Simulation summary

| formula | system | theory | remark | result |
|---|---|---|---|---|
| gaseous SnH3(iPr) | name: trihydrido(isopropyl)tin | PBE0-D3(BJ)//ωB97X-D3(BJ) | not checked against measurements | vertical IE 9.34 eV; adiabatic ionization energy (cation is a weakly bound complex of fragments) 8.22 eV |
| gaseous WMe | name: methyltungsten | CCSD(T)//ωB97X-D3(BJ) | not checked against measurements | vertical IE 7.45 eV; IE_ad 7.34 eV; vertical electron affinity 0.92 eV; EA_ad 0.95 eV; anion vertical electron detachment energy (VEDE) 0.93 eV |
| gaseous BF(OH) | name: fluoro(hydroxo)boron | CCSD(T)//ωB97X-D3(BJ) | not checked against measurements | vertical IE 9.33 eV; IE_ad 7.63 eV; vertical electron affinity 0.55 eV; EA_ad 0.82 eV; anion vertical electron detachment energy (VEDE) 1.17 eV |
| gaseous Ge(SiH3)3 | name: tris(silyl)germanium | CCSD(T)//ωB97X-D3(BJ) | not checked against measurements | vertical IE 7.70 eV; IE_ad 7.13 eV; vertical electron affinity 1.70 eV; EA_ad 2.53 eV; anion vertical electron detachment energy (VEDE) 3.47 eV |
| gaseous MoCl5(NHMe2) | name: pentachloro(dimethylamine)molybdenum | ωB97M-V//ωB97X-D3(BJ) | not checked against measurements; far from the other functionals | vertical IE 8.97 eV; EA_ad 4.12 eV; anion vertical electron detachment energy (VEDE) 4.30 eV |
| gaseous SnCp(OH) | name: (cyclopentadienyl)(hydroxo)tin | CCSD(T)//ωB97X-D3(BJ) | not checked against measurements | vertical IE 8.61 eV; IE_ad 8.12 eV; vertical electron affinity 0.06 eV; adiabatic EA with rearrangement of the anion 0.51 eV; vertical electron detachment energy of the rearranged anion 1.27 eV |
| gaseous SiH(NsBu2) | name: (di-sec-butylamido)hydridosilicon | ωB97M-V//ωB97X-D3(BJ) | not checked against measurements | vertical IE 8.13 eV; IE_ad 7.62 eV |
| gaseous BBr3(PMe3) | name: tribromo(trimethylphosphine)boron | B2GP-PLYP-D3(BJ)//ωB97X-D3(BJ) | not checked against measurements | vertical IE 9.14 eV; IE_ad 8.79 eV; adiabatic electron affinity for forming the anion as weakly bound fragments 0.38 eV; vertical detachment energy (VDE) of the anion as a loosely bound fragment complex 3.14 eV |
| gaseous GaH(OtBu) | name: (tert-butoxo)hydridogallium | r²SCAN-D4//ωB97X-D3(BJ) | not checked against measurements | vertical IE 7.75 eV; IE_ad 6.78 eV; vertical electron affinity 0.91 eV; EA_ad 1.41 eV; anion vertical electron detachment energy (VEDE) 1.90 eV |
| gaseous FeCp(CO)2 | name: dicarbonyl(cyclopentadienyl)iron | r²SCAN-D4//ωB97X-D3(BJ) | not checked against measurements | vertical IE 7.64 eV |
| gaseous HfF4(CO) | name: carbonyltetrafluorohafnium | r²SCAN-D4//ωB97X-D3(BJ) | not checked against measurements | vertical IE 13.03 eV; EA_ad 1.36 eV; anion vertical electron detachment energy (VEDE) 2.57 eV |
| gaseous FeO(OH)2 | name: dihydroxooxoiron | r²SCAN-D4//ωB97X-D3(BJ) | not checked against measurements | vertical IE 9.99 eV; vertical electron affinity 1.91 eV; anion vertical electron detachment energy (VEDE) 2.89 eV |
| gaseous TiOF2 | name: difluorooxotitanium | r²SCAN-D4//ωB97X-D3(BJ) | not checked against measurements | vertical IE 12.06 eV; IE_ad 11.22 eV; vertical electron affinity 1.56 eV; EA_ad 1.82 eV; anion vertical electron detachment energy (VEDE) 2.09 eV |
| gaseous W(CO)2(NO) | name: dicarbonyl(nitrosyl)tungsten | ωB97M-V//ωB97X-D3(BJ) | not checked against measurements | vertical IE 7.21 eV; IE_ad 6.78 eV; vertical electron affinity 1.72 eV |
| gaseous Nb(SH)4 | name: tetrakis(sulfanyl)niobium | PBE0-D3(BJ)//ωB97X-D3(BJ) | not checked against measurements | vertical IE 7.79 eV; IE_ad 7.34 eV; vertical electron affinity 1.49 eV |
| gaseous TaMeCl2 | name: dichloro(methyl)tantalum | ωB97M-V//ωB97X-D3(BJ) | not checked against measurements; a ground state's spin is unsure | vertical IE 7.50 eV; IE_ad 7.15 eV; vertical electron affinity 0.99 eV; EA_ad 1.14 eV; anion vertical electron detachment energy (VEDE) 1.34 eV |
| gaseous SiF3I | name: trifluoroiodosilane | B2GP-PLYP-D3(BJ)//ωB97X-D3(BJ) | - | vertical IE 10.72 eV; IE_ad 10.28 eV |
| gaseous SiH2(thf) | name: dihydrido(tetrahydrofuran)silicon | r²SCAN-D4//ωB97X-D3(BJ) | not checked against measurements | vertical IE 7.17 eV; IE_ad 6.37 eV; adiabatic electron affinity for forming the anion as weakly bound fragments 0.64 eV; vertical detachment energy (VDE) of the anion as a loosely bound fragment complex 1.63 eV |
| gaseous Si(O)H2 | name: dihydridooxosilicon | ωB97M-V//ωB97X-D3(BJ) | - | vertical IE 10.79 eV |
| gaseous GeCl3Br | name: bromotrichlorogermane | PBE0-D3(BJ)//ωB97X-D3(BJ) | - | vertical IE 11.05 eV |
| gaseous C2H5Cl | name: chloroethane | ωB97M-V//ωB97X-D3(BJ) | - | vertical IE 11.00 eV; IE_ad 10.81 eV |
| gaseous Ni(OH) | name: hydroxonickel | ωB97M-V//ωB97X-D3(BJ) | not checked against measurements | vertical IE 8.47 eV; IE_ad 8.36 eV; vertical electron affinity 0.93 eV |
| gaseous GaH2(OMe) | name: dihydrido(methoxo)gallium | r²SCAN-D4//ωB97X-D3(BJ) | not checked against measurements | vertical IE 10.01 eV; IE_ad 9.20 eV; EA_ad 0.38 eV; anion vertical electron detachment energy (VEDE) 1.20 eV |
| gaseous ZnEt(SMe) | name: ethyl(methanethiolato)zinc | r²SCAN-D4//ωB97X-D3(BJ) | not checked against measurements | vertical IE 8.46 eV; IE_ad 8.33 eV; EA_ad 0.10 eV; anion vertical electron detachment energy (VEDE) 1.06 eV |